ZnAuPtPd in F4̄3m
functional: r²SCAN
nearest neighbours (Pd–Au): 2.71 Å
nearest neighbours (Pd–Zn): 2.71 Å
nearest neighbours (Pt–Au): 2.71 Å

C₂H₅N₂Cl in Cmc2₁
functional: r2SCAN+rVV10
nearest neighbours (H–N): 1.04 Å
nearest neighbours (C–H): 1.09 Å
nearest neighbours (C–N): 1.15 Å
nearest neighbours (H–Cl): 2.11 Å

AlBa₂Ge in Amm2
functional: r²SCAN
nearest neighbours (Al–Ge): 2.64 Å
nearest neighbours (Ba–Ge): 3.49 Å
nearest neighbours (Ba–Al): 3.53 Å

C₁₈H₂₆CuN₄O₄ in P1̄
functional: r2SCAN+rVV10
nearest neighbours (H–C): 1.08 Å
nearest neighbours (C–O): 1.24 Å
nearest neighbours (N–C): 1.34 Å
nearest neighbours (Cu–O): 1.97 Å